Simulation summary

With MS-PBEl, we obtain for Ta2W9Mo in P-3m1 a calculated band gap of 0.00 eV. Calculations on body-centered tetragonal niobium(IV) oxide in I41/a with HLE17 yield a calculated band gap of 0.71 eV. Experimentally, NbO2 (I41/a) has a band gap of 0.88 eV. Calculations on Hf2Sn3S2Se8 in P3m1 (+4.5% biaxial strain in the (0001) plane) with MVS yield a calculated band gap of 1.22 eV. Calculations on ZrNi2In5 in I4/mmm (+0.5% biaxial strain parallel to (001)) with AM05 yield a calculated band gap of 0.00 eV.